{"compound": "ThNF", "space_group": "R-3m", "system": "+0.75% biaxial strain in the (0001) plane", "method": "HSE06", "lowest ω_opt(Γ) (< 0 if imaginary) [cm⁻¹]": 99.59}
{"compound": "Cd3Se2Te", "space_group": "#156", "system": "under biaxial strain of +1.5% in the (0001) plane", "method": "HSE06", "lowest ω_opt(Γ) (< 0 if imaginary) [cm⁻¹]": 20.92}
{"compound": "C4SiTi2V", "space_group": "#156", "method": "MACE-MPA-0 (machine-learned potential)", "lowest ω_opt(Γ) (< 0 if imaginary) [cm⁻¹]": 83.66}
{"compound": "Sr2Ca2Cd2P2BiSb", "space_group": "Cm", "method": "HSE06", "lowest ω_opt(Γ) (< 0 if imaginary) [cm⁻¹]": 42.63}
{"compound": "Co5Ni", "space_group": "#123", "method": "HSE06", "remark": "doubtful: the run may have ended in a false, metastable or unconverged electronic or spin state", "lowest ω_opt(Γ) (< 0 if imaginary) [cm⁻¹]": 98.55}
{"compound": "FeNb3Rh2", "space_group": "#123", "method": "r2SCAN", "remark": "doubtful", "lowest ω_opt(Γ) (< 0 if imaginary) [cm⁻¹]": 68.68}
{"compound": "BiIn4", "space_group": "#164", "system": "+1.6% [1-100] uniaxial strain, lateral dimensions fixed", "method": "r2SCAN", "lowest ω_opt(Γ) (< 0 if imaginary) [cm⁻¹]": 15.28}
{"compound": "A15 IrMo3", "system": "uniaxial strain ∥ [111]: +2%", "method": "PBEsol", "lowest ω_opt(Γ) (< 0 if imaginary) [cm⁻¹]": 85.31}